According to PBEsol, the (100) surface of WTiO4 (space group Cmmm) (13.3 Å film) has an average DOS within approximately ±0.2 eV of the Fermi level of 0.492 states/eV per atom.
According to r²SCAN, tetragonal InTe (space group I4/mcm) (remark: doubtful: it includes the strain energy of another functional's geometry) has an E$_{form}$ of -0.38 eV per atom. Measurements on it find a formation enthalpy of -17.2 kcal/mol (298 K).
At the PBEsol level, Ta3Mo3Al2C4 (space group P3m1) shows an average DOS within approximately ±0.4 eV of the Fermi level of 0.426 states/eV per atom.
According to PBEsol, the (110) surface plane of Na$_2$HgO$_2$ (space group I4/mmm) (9.8 Å film) (remark: doubtful: it includes the strain energy of another functional's geometry) has an E$_{surf}$ of 0.29 J/m².
According to PBE, the (0001) surface plane of 4H-gold (space group P6$_3$/mmc) (12.0 Å film) has a theoretical energy band gap of 0.00 eV. Measurements on bulk Au (phase not stated) find a band gap of 0 eV (a metal, no gap).
At the SCAN level, the (110) surface plane of rutile tin dioxide (13.5 Å film) shows an ionisation energy of 7.86 eV. In experiments on SnO2 (P42/mnm), the ionisation energy is 8.6 eV.
At the PBEsol level, Au substituting for Pb (site 1 of 3) in PbSnSe2 (space group P1) (1 in 6) shows a substitution energy E$_{sub}$ of 1.69 eV.
At the revPBE level, a (0001)-oriented film of titanium (about 14 Å thick, with Ag for the outermost Ti) shows an average DOS within approximately ±0.2 eV of the Fermi level of 0.998 states/eV per atom.
At the PBE level, CdHg$_3$S$_2$Te$_2$ (space group Cmm2) shows a maximum phonon frequency at Γ (simulation cell) of 228.1 1/cm.
According to SCAN, the (010) surface of cotunnite-type CaH2 (space group Pnma) (3.5 Å film) has a theoretical minimum direct energy gap of 3.989 eV.
At the PBEsol level, the (11$\bar{2}$0) surface plane of YAlN$_2$ (space group R3m) (5.1 Å film) shows a theoretical energy band gap of 0.96 eV.
According to PBE, the (001) surface plane of rutile hafnia (space group P4$_2$/mnm) (9.7 Å film) has an ionisation energy of 6.03 eV.
At the WC level, the (101) surface plane of Sr-122 (space group I4/mmm) (11.3 Å film) (remark: doubtful) shows a workfunction of 4.19 eV.
According to HSE06@PBE, the (010) surface plane of SnSiO$_4$ (space group Cmmm) (12.9 Å film) has a conduction band minimum below the vacuum level of 5.35 eV.
At the LDA level, O$_{B}$ in hexagonal vanadium diboride (1 in 16) (remark: doubtful: it includes the strain energy of another functional's geometry) shows a substitution energy E$_{sub}$ of 1.91 eV.
At the PBE0@PBE level, a free-standing 2D crystal of SnGe$_3$I$_8$ (space group R$\bar{3}$m) (2 layers) shows a theoretical energy band gap of 3.23 eV.
According to PBEsol, a neutral Mo-on-Ti antisite in TiMo3N4 (space group P63/mmc) (32-atom cell, from the pure elements) has an E$_{form}$ of 2.17 eV.
At the LDA level, the (11-20) surface of InGa3Sb4 (space group R3m) (6.7 Å film) shows a conduction band minimum below the vacuum level of 4.57 eV.
According to PW91, the (010) surface plane of α-vanadium(V) oxide (space group Pmmn) (11.6 Å film) has a conduction band minimum below the vacuum level of 5.21 eV. Experiment gives V2O5 (Pmmn) an electron affinity of 6.46 eV.
According to r²SCAN, Ag$_4$WO$_4$ (space group I4/mmm) has a lattice constant a of 7.180 Å, a length of lattice vector c of 4.957 Å, a calculated density of 8.828 g/cm³, a mean NN distance of 2.110 Å and a shortest interatomic distance of 1.892 Å.
According to PBE, the (100) surface of Ga6P3Sb2As (space group C2) (6.1 Å film) has an ionisation energy of 5.11 eV.
At the PBE level, the (11-20) surface of CoAg (space group P-6m2) (4.0 Å film) shows a net magnetization of 0.92 μB per atom.
At the PBE level, sodium thallide (space group Fd$\bar{3}$m) shows an average DOS within approximately ±0.4 eV of the Fermi level of 0.424 states/eV per atom.
According to PBEsol, Cl$_{C}$ (next to 4 Hf and 2 Ta) in Hf$_4$TaC$_5$ (space group I4/m) (20% Cl) has an average DOS within approximately ±0.4 eV of the Fermi level of 0.388 states/eV per atom.